{"formula": "V5Ge", "sg": "#65", "case": "(100)-oriented surface, t_film = 6.2 Å", "xc": "DFT (r2SCAN)", "surface energy σ [J/m²]": 2.59}
{"formula": "Ni2SnSb", "sg": "Pbcm", "xc": "PBEsol+DMFT", "largest local d moment surviving at long times in the paramagnet [μB]": 0.057, "highest instantaneous on-site magnetic moment of the d electrons [μB]": 0.965, "quasiparticle mass renormalization": 1.219}